Simulation summary

Formula, Space group, Theory, Result, measured
Tl₂LaYSe₄, P2/m, HSE, calculated lowest direct bandgap 2.00 eV; calculated band-gap energy (incl. SOC) 1.76 eV; calculated lowest direct energy gap with spin–orbit effects 1.96 eV, -
C₅H₈N₄O₆, P1̄, r²SCAN+rVV10, calculated lowest direct bandgap 2.38 eV, -
BaB₂O₄, R3̄c, HSE, calculated lowest direct bandgap 6.28 eV; calculated band-gap energy (incl. SOC) 6.19 eV, "BaB2O4 (β, R3c): band gap = 6.2 eV"
C₆H₁₀Cl₆O₂, P2₁/c, HSE, calculated lowest direct bandgap 5.36 eV; calculated band-gap energy (incl. SOC) 5.30 eV, -
Li₂NiMn₃O₈, P4₃32, HSE, calculated lowest direct bandgap 3.56 eV, -
Ba₃LaYS₆, R3̄c, HSE, calculated lowest direct bandgap 3.15 eV; calculated band-gap energy (incl. SOC) 3.08 eV, -
CsRbTiBr₆, P312, HSE, calculated lowest direct bandgap 2.89 eV; calculated band-gap energy (incl. SOC) 2.82 eV, -
CaMn3O5, P21/m, r²SCAN+U, calculated lowest direct bandgap 0.15 eV, -